At the RPBE//r²SCAN+rVV10 level, the reaction H2S(g) → SH* + H* (dissociative adsorption; SH goes to the Si adatom and H to the Si rest atom) at an adatom and the nearest rest atom (bare Si and bare Si) on clean Si(111)-2×2 with adatoms (1.54 nm² cell) (remark: r2SCAN+rVV10 missed its lab check on barriers) shows an energy barrier measured from the adsorbed state of 0.05 eV, a saddle-point energy relative to the separated reactants of -0.02 eV and a reverse reaction barrier of 1.84 eV.

At the ωB97M-V//r²SCAN+rVV10 level, the ligand transfer F* + SiHCl(CH3)2 → H* + SiFCl(CH3)2, which hands H to a top Si atom (originally bonded to 3 O and 1 F) on (101) surface of α-cristobalite SiO2 with 4.9 F/nm² (1.63 nm² cell) (remark: r2SCAN+rVV10 missed its lab check on barriers) shows an energy barrier from the adsorbed state of 1.83 eV, a transition-state energy vs. reactants at infinite separation of 1.42 eV, a reverse reaction barrier with the products still adsorbed of 1.89 eV and an overall barrier height with desorption, max(E_j − E_i) for state j after state i of 1.83 eV.

According to r²SCAN+rVV10, the reaction Si-O + NH3 → Si-NH2 + H-O of one molecule with one Si-O bond in amorphous Zn2SiO4 (at the bond with the lowest transition state found) (remark: barely checked against measurements; a learned potential made the glass; probably about 0.2 eV too low, to judge by coupled cluster on molecules; the search is unsure in glasses with a metal; includes the molecule's move from another atom, where it may react more easily) has a reaction barrier measured from the molecule's most stable state beside the bond of 1.11 eV.

According to HSE06-D3(BJ)//r²SCAN+rVV10 with a ωB97M-V cluster correction, the etch step (*Ge)2(*GeH)GeF + HF(g) → (*Ge)2GeF2 + *GeH2 (HF breaking the Ge-Ge dimer bond) on H/Ge(100)-(2×1) with H-Ge-Ge-H dimers (1.28 nm² cell) (remark: r2SCAN+rVV10 missed its lab check on barriers) has an activation energy E_a with respect to the adsorbed reactant state of 1.61 eV.

According to r²SCAN+rVV10, the etch step (*Ge)(*GeF)(*Si)SiF → the surface without it + SiF2(g) (SiF2 leaving, with its neighbour's F; once the site has reacted with 1 F2) on bare Si0.5Ge0.5(100), with buckled dimers (p(2×2)) (1.22 nm² cell) (remark: this method missed its lab check on barriers; for the first to leave a perfect terrace; it's only for a move to another site; one random arrangement of the alloy; the saddle may be that of another motion) has an activation energy E_a of 2.89 eV, an energy barrier for the reverse reaction, starting from an intermediate of 1.02 eV and an overall barrier height (greatest energy of any state above any preceding one, desorption steps included) of 3.33 eV.

According to HSE06-D3(BJ)//r²SCAN+rVV10, the ligand transfer O* + SO2Cl2 → O-SO2Cl* + Cl*, which hands Cl to a top Y atom (originally bonded to 5 O) on bare bixbyite Y2O3(111) (1.94 nm² cell) (remark: not checked against measurements; a barrierless path may exist; a higher saddle may lie on the way; the saddle covers only a later part of the step) has an energy barrier from the adsorbed state of 0.34 eV, a transition-state energy vs. reactants at infinite separation of -0.94 eV and an overall energy barrier (largest energy rise from any state to any later state) of 0.34 eV.

At the rev-vdW-DF2//r²SCAN+rVV10 level, the reaction N-AlMeCl* + H → N-AlMe* + HCl (ligand's removal by a hydrogen atom; following N-H* + AlMe2Cl → N-AlMeCl* + CH4; the grafted Al is bonded to one N and one NH2 of the surface) on (10-10) surface of AlN with one NH2 group on each outermost aluminum atom and one hydrogen atom on each outermost nitrogen atom (0.93 nm² cell) (remark: not checked against measurements; a lower path may exist; no saddle was found) shows a reaction barrier with respect to the adsorbed initial state of 0.83 eV.

According to HSE06-D3(BJ)//r²SCAN+rVV10, the reaction O-H* + ZrCp(NMe2)3 → O-Zr(C5H5)(NMe2)2* + HNMe2 (first ligand exchange) on chlorinated α-Al2O3(0001) with 5.1 terminal Cl/nm² and 5.1 bridging OH/nm² (1.37 nm² cell) (remark: r2SCAN+rVV10 missed its lab check on barriers; a higher saddle may lie on the way; a lower path may exist; the saddle covers only a later part of the step) has an activation barrier relative to an intermediate of 4.63 eV and a saddle-point energy relative to the separated reactants of 1.81 eV.

According to rev-vdW-DF2//r²SCAN+rVV10, the reaction O-H* + O-Ta(NMe2)4* → (O)2Ta(NMe2)3* + HNMe2 (later ligand exchange; following O-H* + Ta(NMe2)5 → O-Ta(NMe2)4* + HNMe2; the grafted Ta is bonded to one O and one OH of the surface) on amorphous Ta2O5 with 4.7 OH per nm² (1.27 nm² cell) (remark: r2SCAN+rVV10 missed its lab check on barriers; one patch of a glass that a learned potential made) has an E_a (relative to the path's starting point) of 0.00 eV, a reverse activation barrier measured from the adsorbed final state of 0.86 eV and an overall kinetic barrier for reaction and desorption (largest cumulative climb between any state and a later one) of 0.93 eV.

At the r²SCAN on r²SCAN+rVV10 geometries level, the reaction Si-Si + CH3OH → Si-OCH3 + H-Si of one molecule with one Si-Si bond in amorphous Si:H at 10 at.% H concentration (cell composition H12Si108) (at one 2.29 Å bond picked as typical, with the attacked Si bonded to 2 H and 2 Si, and the leaving Si to 4 Si at angles of 101°, 103° and 132° to the bond) (remark: barely checked against measurements; a learned potential made the glass; other bonds change too; probably about 0.2 eV too low, to judge by coupled cluster on molecules; the highest of 2 saddles; the attacked bond doesn't fully break; a higher saddle may lie on the way) shows a reaction barrier measured from the molecule's most stable state beside the bond of 1.74 eV.

At the r²SCAN+rVV10 level, the etch step (*N)GeF3 + HF(g) → *NH + GeF4(g) (HF breaking the last Ge-N back bond; once the site has reacted with 2 HF; Ge in place of the reacting Si atom; the site also has a dative bond to *NH; the site also has a dative bond to *NH2) on β-Si3N4(0001) with 6.0 NH2 and 6.0 NH per nm² (1.50 nm² cell) (remark: this method missed its lab check on barriers; a higher saddle may lie on the way; other bonds change too; the reference surface relaxed to a lower form) shows an activation energy E_a with respect to the adsorbed reactant state of 1.64 eV and a relative TS energy (separated reactants = 0) of 0.89 eV.

According to r²SCAN+rVV10, the reaction Si-O + HBr → Si-Br + H-O of one molecule with one Si-O bond in non-crystalline Hf2Si2O5N2 (at one 1.67 Å bond picked as typical, with the attacked Si bonded to 2 O and 2 N, and the leaving O to 2 Si at an angle of 129° to the bond) (remark: barely checked against measurements; a learned potential made the glass; other bonds change too; probably about 0.2 eV too low, to judge by coupled cluster on molecules; the search is unsure in glasses with a metal; the highest of 2 saddles; includes the molecule's move from another atom, where it may react more easily) has a reaction barrier measured from the molecule's most stable state beside the bond of 0.12 eV.

At the r²SCAN+rVV10 level, the ligand transfer F* + B(NMe2)3 → NMe2* + BF(NMe2)2, which hands NMe2 to a top Zn atom (originally bonded to 4 F and 1 O) on fluorinated wurtzite ZnO(10-10), with 11.9 F per nm² (1.34 nm² cell) (remark: this method missed its lab check on barriers; a structure isn't fully relaxed; its electronic state is in doubt; other bonds change too; the path was followed in a higher electronic state; the surface is metastable, as it has a lower form) shows an energy barrier from the adsorbed state of 0.91 eV, a transition-state energy vs. reactants at infinite separation of -0.04 eV and a reverse reaction barrier with the products still adsorbed of 1.09 eV.

According to RPBE//r²SCAN+rVV10, the reaction AsH2C(CH3)3(g) → AsHC(CH3)3* + H* (dissociative adsorption; AsHC(CH3)3 goes to the Ga atom and H to the As atom) at the two atoms of one dimer (bare Ga and bare As) on clean GaAs(001)-c(4×4)α (the dimer is the middle one of its block, 1.28 nm² cell) (remark: r2SCAN+rVV10 missed its lab check on barriers) has an energy barrier measured from the adsorbed state of 1.10 eV, a saddle-point energy relative to the separated reactants of 0.94 eV and a reverse reaction barrier of 0.85 eV.

According to HSE06-D3(BJ)//r²SCAN+rVV10, the reaction H(g) + NH2* → NH* + H2(g) (abstraction by a radical) at a surface C atom at a step's edge on otherwise hydrogen-terminated 4H-SiC(0001) surface with steps one bilayer high (a neighbouring C bears H, 2.62 nm² cell) (remark: r2SCAN+rVV10 missed its lab check on barriers) has an energy barrier measured from the adsorbed state of 0.19 eV, a saddle-point energy relative to the separated reactants of 0.14 eV, a reverse activation barrier measured from the adsorbed final state of 0.67 eV and an overall kinetic barrier for reaction and desorption (largest cumulative climb between any state and a later one) of 0.19 eV.

At the r²SCAN+rVV10 level, the reaction O-H* + TaCl5 → O-TaCl4* + HCl (first ligand exchange) on hydroxylated hexagonal La2O3(0001), with 10.0 OH per nm² (1.20 nm² cell) (remark: this method missed its lab check on barriers; a higher saddle may lie on the way; other bonds change too; the saddle covers only a later part of the step; the saddle may be that of another motion) shows an energy barrier measured from the adsorbed state of 1.60 eV and an overall kinetic barrier for reaction and desorption (largest cumulative climb between any state and a later one) of 1.88 eV.